- Re on β-Ga2O3(001): r2SCAN with HSE06 band edges (remark: this method failed its lab check) electron barrier 0.62 eV, hole barrier 3.57 eV
- rhombohedral BaSnF6(11-20)/cubic GeTe(111) heterointerface: r2SCAN+rVV10 with HSE06 band edges valence offset (film less substrate) -6.74 eV, conduction offset (film less substrate) 0.73 eV
- ScGe on GaN(000-1): r2SCAN with HSE06 band edges (remark: this method failed its lab check) electron barrier 0.90 eV, hole barrier 2.25 eV
- In0.1875Al0.6875Ga0.125N/Al0.3125Ga0.6875N on GaN(0001): HSE06 + SOC (remark: this method failed a lab check: barrier for holes) hole barrier from the first layer into the second -0.103 eV
- cubic CoCr2O4(111)/hexagonal MoSe2(0001) heterointerface: r2SCAN+rVV10 with HSE06 band edges valence offset (film less substrate) -0.86 eV, conduction offset (film less substrate) 1.59 eV
- crystalline Ta3Re/a-Al2O3: r2SCAN meta-GGA (remark: a learned potential made the glass; this method failed its lab check) effective work function 3.810 eV
- In0.125Al0.875As/Al0.5625Ga0.4375As0.9375Sb0.0625 on GaAs(001): HSE06 + SOC electron barrier from the first layer into the second 0.181 eV, hole barrier from the first layer into the second -0.266 eV, calculated first layer's gap 1.869 eV, calculated second layer's gap 1.784 eV
- W(110) coating on BaWO4(101) (scheelite structure): r2SCAN+rVV10 spacing 2.22 Å
- Be(0001) coating on YSi(010) (CrB structure): r2SCAN+rVV10 work of separation 2.30 J/m², work of adhesion (at most twice the metal's surface energy) 2.30 J/m², contact angle 81 degrees, spacing 2.48 Å
- Pm-3m ScF3(110) on P63/mmc AgAlO2(10-10): r2SCAN+rVV10 with HSE06 band edges valence offset (film less substrate) -4.00 eV, conduction offset (film less substrate) 1.92 eV
- RuO2 on β-Ga2O3(001): r2SCAN with HSE06 band edges (remark: this method failed its lab check) electron barrier 1.81 eV, hole barrier 2.38 eV
- P-3m1 Sm2O2Se(01-11) on Imma SiB3(110): r2SCAN+rVV10 work of separation 1.31 J/m², shortest distance across 1.45 Å, interface dipole -1.26 eV
- InGaSb (18.75% In)/In0.25Ga0.75As0.3125Sb0.6875 heterojunction grown on InP0.5625Sb0.4375(001): HSE06 + SOC electron barrier from the first layer into the second -0.265 eV, hole barrier from the first layer into the second 0.082 eV, calculated first layer's gap 0.389 eV, calculated second layer's gap 0.206 eV
- a-Hf0.6Sm0.4O1.8/GaN insulator-semiconductor interface: r2SCAN with hybrid band edges (remark: a learned potential made the glass; 4f levels left out) hole barrier 1.147 eV
- hexagonal Co(0001) deposited on orthorhombic P(010): r2SCAN+rVV10 shortest distance across 2.20 Å, interface dipole 0.38 eV
- hexagonal TaB2(0001) deposited on monoclinic V2O5(001): r2SCAN+rVV10 shortest distance across 1.97 Å, interface dipole -2.27 eV